Formula	Space group	Case	Theory	Result
MgCdTe2	R3m	(11-20) surface, 9.2 Å film	PBEsol	surface energy 0.31 J/m2
scheelite-type CaMoO4	I41/a	Ta substituting for Mo, 1 in 8	HSE06	net spin moment of the cell 1 μB